compound, space group, system, method, result
Ca1 Ga4 Sr1, P6/mmm, -, r2SCAN, K_0 50 GPa
Ga1 O3 Sc1, P6_3cm, temperature: 300, HSE06, "lattice thermal conductivity along the c axis at 300 K (BTE, HSE06) 12.12 W/mK"
brannerite-type MnV2O6, -, -, r2SCAN, K_0 75 GPa
Li2 Ni9 O16 Si3, Cm, -, r2SCAN, ΔE_f -1.8 eV atom⁻¹